Simulation summary

Within r2SCAN meta-GGA, Sr2AgZn7 (P-4m2) is found to have a density of 6.02 g/cm³, an energy above competing phases of 37 meV/atom, a cohesive energy of 1.90 eV/atom and a states at Fermi level of 0.52 per eV per atom. Ba2MgTeO6 (Fm-3m) was studied in r2SCAN meta-GGA, where its density equals 6.46 g/cm³, its energy above competing phases equals -75 meV/atom and its cohesive energy equals 5.03 eV/atom. Ba3Pt (R-3) was studied in r2SCAN meta-GGA, where its density equals 4.83 g/cm³, its energy above competing phases equals -15 meV/atom, its cohesive energy equals 3.52 eV/atom and its states at Fermi level equals 0.46 per eV per atom. When Pd2Ge (Fe2P type, P-62m) is measured, the density is 10.69 g/cm³ (X-ray density). Within r2SCAN meta-GGA, the palladium germanide Pd2Ge (I4/mmm) is found to have a density of 9.61 g/cm³, an energy above competing phases of 79 meV/atom, a cohesive energy of 4.47 eV/atom and a states at Fermi level of 0.29 per eV per atom. Within r2SCAN meta-GGA, the sodium hafnium nitride NaHf4N5 (Immm) is found to have a density of 11.45 g/cm³, an energy above competing phases of 33 meV/atom, a cohesive energy of 6.78 eV/atom and a states at Fermi level of 0.16 per eV per atom. Experiment gives K3AgSn3Se8 (P4/nbm) a density of 4.592 g/cm³ (tetragonal, single crystal, calculated from X-ray cell). Within r2SCAN meta-GGA, K3AgSn3Se8 (P4/nbm) is found to have a density of 4.41 g/cm³, an energy above competing phases of 1 meV/atom and a cohesive energy of 3.15 eV/atom. In experiments on BeP2 (phase not stated), the density is 2.49 g/cm³. the beryllium phosphide BeP2 (C2/c) was studied in r2SCAN meta-GGA, where its density equals 2.49 g/cm³, its energy above competing phases equals -217 meV/atom and its cohesive energy equals 3.92 eV/atom. Within r²SCAN+rVV10, PHSF2 (P21/c) is found to have a density of 2.15 g/cm³, an energy above competing phases of 15 meV/atom and a cohesive energy of 3.61 eV/atom. V64BC15 (I-4m2) (ISPIN = 1) was studied in r2SCAN meta-GGA, where its density equals 6.06 g/cm³, its cohesive energy equals 5.48 eV/atom and its states at Fermi level equals 0.545 per eV per atom. La2AlGe2 (C2/c) was studied in r2SCAN meta-GGA, where its density equals 6.08 g/cm³, its energy above competing phases equals 58 meV/atom, its cohesive energy equals 4.64 eV/atom and its states at Fermi level equals 0.49 per eV per atom. Cr5Si (Cmmm) (no spin) was studied in r2SCAN meta-GGA, where its density equals 7.06 g/cm³, its cohesive energy equals 3.65 eV/atom and its states at Fermi level equals 0.348 per eV per atom. Within GGA-PBEsol, Zr5N2 (C2/c) is found to have a density of 6.83 g/cm³, an energy above competing phases of 19 meV/atom and a states at Fermi level of 0.66 per eV per atom. When Lu (P63/mmc) is measured, the density is 9.841 g/cm³ (293 K, given as specific gravity). When Lu (hcp, P63/mmc) is measured, the cohesive energy is 4.4 eV per atom (298 K). Within r²SCAN+rVV10, hexagonal close-packed Lu (ISPIN = 1) is found to have a density of 10.21 g/cm³, a cohesive energy of 4.56 eV/atom and a states at Fermi level of 1.604 per eV per atom. In experiments on Ba2PBr (R-3m), the density is 4.33 g/cm³ (anti-α-NaFeO2 type). Ba2PBr (R-3m) was studied in r2SCAN meta-GGA, where its density equals 4.25 g/cm³, its energy above competing phases equals -82 meV/atom and its cohesive energy equals 4.05 eV/atom. the thorium silver zinc silicide Th2AgZnSi2 (P-6m2) was studied in r²SCAN+rVV10, where its density equals 8.89 g/cm³, its energy above competing phases equals 14 meV/atom, its cohesive energy equals 5.09 eV/atom and its states at Fermi level equals 0.43 per eV per atom. U2C2Se (P-3m1) was studied in r²SCAN+rVV10, where its density equals 10.83 g/cm³, its energy above competing phases equals 163 meV/atom, its cohesive energy equals 6.67 eV/atom and its states at Fermi level equals 0.19 per eV per atom. Within r2SCAN meta-GGA, LiNiCoO4 (Imma) is found to have a density of 4.99 g/cm³, an energy above competing phases of -22 meV/atom and a cohesive energy of 4.67 eV/atom. NbW5 intermetallic (Cmmm) was studied in revTPSS, where its density equals 17.57 g/cm³ and its states at Fermi level equals 0.39 per eV per atom. Within r2SCAN meta-GGA, ZrTiAg (P4/nmm) is found to have a density of 7.18 g/cm³, an energy above competing phases of 23 meV/atom, a cohesive energy of 4.47 eV/atom and a states at Fermi level of 0.66 per eV per atom. Within r2SCAN meta-GGA, La3Ni6Zn5 intermetallic (Immm) is found to have a density of 7.71 g/cm³, an energy above competing phases of 36 meV/atom, a cohesive energy of 3.70 eV/atom and a states at Fermi level of 0.60 per eV per atom. YPb2 intermetallic (P6/mmm) was studied in r2SCAN meta-GGA, where its density equals 9.39 g/cm³, its energy above competing phases equals 239 meV/atom, its cohesive energy equals 3.52 eV/atom and its states at Fermi level equals 0.59 per eV per atom. the lanthanum zinc germanide La2Zn6Ge3 (P-62m) was studied in r2SCAN meta-GGA, where its density equals 7.02 g/cm³, its energy above competing phases equals -18 meV/atom, its cohesive energy equals 3.08 eV/atom and its states at Fermi level equals 0.10 per eV per atom. Within r2SCAN meta-GGA, the lithium vanadium oxide LiV2O4 (Fd-3m) is found to have a density of 4.15 g/cm³, an energy above competing phases of 12 meV/atom, a cohesive energy of 5.80 eV/atom and a states at Fermi level of 0.15 per eV per atom. In the lab, LiNiO2 (R-3m) shows a density of 4.78 g/cm³. Within r2SCAN meta-GGA, LiNiO2 (C2/m) is found to have a density of 4.89 g/cm³, an energy above competing phases of 18 meV/atom, a cohesive energy of 4.52 eV/atom and a states at Fermi level of 0.14 per eV per atom.